Computed values

Formula, Space group, Theory, Result
Y2CuAl7, P4mm, r2SCAN meta-GGA, width of hyperbolic range 0.00 eV; mean interband ε2 from 800 to 2500 nm 49
Ce2TiPdAs2O2, P-4m2, r2SCAN meta-GGA, net magnetic moment 0.00 μB/atom
BaCaPtO3, C2/m, r2SCAN meta-GGA, nearest neighbours (Pt–O) 2.00 Å; nearest neighbours (Ca–O) 2.36 Å; nearest neighbours (Ba–O) 2.52 Å
AlAmTaO5, C2/c, r2SCAN meta-GGA, electron mass (at 10° from c) 0.52 m_e; electron mass (along b) 3.1 m_e; electron mass (at 10° from the normal to the bc plane) 3.2 m_e
K2Ca2OsO6, C2/m, r2SCAN meta-GGA, net magnetic moment 0.00 μB/atom
BaNb2F12, P1, r2SCAN meta-GGA, elastic constant (C11) 25.6 GPa; elastic constant (C12) 14.8 GPa; elastic constant (C13) 13.4 GPa; elastic constant (C22) 26.0 GPa; elastic constant (C23) 17.2 GPa; elastic constant (C33) 48.7 GPa
Hf3CrAl3Ge2, P-62m, r2SCAN meta-GGA, "sizes of spin moments (with spin-orbit coupling, Cr) 2.10 μB"
Ta4Nb4Pd, I4/mmm, r2SCAN meta-GGA, elastic constant (C11) 282 GPa; elastic constant (C12) 165 GPa; elastic constant (C13) 151 GPa; elastic constant (C33) 267 GPa; elastic constant (C44) 65.5 GPa; elastic constant (C66) 71.6 GPa
CaAu8Bi3, R3m, r2SCAN meta-GGA, reflectance (450 nm) 58 %; reflectance (550 nm) 59 %; reflectance (633 nm) 61 %; reflectance (650 nm) 61 %
Mn5Fe5Ga2, C2/m, r2SCAN meta-GGA, field gradient Vzz (Ga) -2.54 ×10²¹ V/m²; field gradient's asymmetry (Ga) 0.86; quadrupole coupling size (Ga) 10.5 MHz; highest NQR line (Ga) 5.87 MHz
ScRhSb, F-43m, r2SCAN meta-GGA, interband ε2 (0.5 eV) 15; interband ε2 (0.75 eV) 3.9; interband ε2 (1 eV) 1.7; interband ε2 (1.25 eV) 0.91; interband ε2 (1.5 eV) 0.97; interband ε2 (2 eV) 2.6
Ba4As2S, I-42d, r2SCAN+rVV10, electron mass (in the ab plane) 0.70 m_e; electron mass (along c) 0.54 m_e
Rb2CaNpO6, Fm-3m, r2SCAN meta-GGA, nearest neighbours (Np–O) 1.99 Å; nearest neighbours (Ca–O) 2.34 Å; nearest neighbours (Rb–O) 3.07 Å
Ca2Rh4InGa3, P-4m2, r2SCAN meta-GGA, interband ε2 (3 eV) 8.0; interband ε2 (5 eV) 4.0
LiAgHfTe3, P21/m, r2SCAN+rVV10, "electrons per atom (filled shells, Ag 4d) 9.8; band centre from the valence band top (filled shells, Ag 4d) -4.83 eV; electrons per atom (filled shells, Hf 5d) 2.8; electrons per atom (filled shells, Te 5s) 1.8; band centre from the valence band top (filled shells, Te 5s) -11.25 eV; electrons per atom (filled shells, Te 5p) 4.6"
Sr2Pd4CuSi3, P-4m2, r2SCAN meta-GGA, bulk modulus 105 GPa